{"compound": "LiSc3", "space_group": "Immm", "method": "GGA-PBEsol", "avg. distance from Li to its 12 NNs [Å]": 3.160}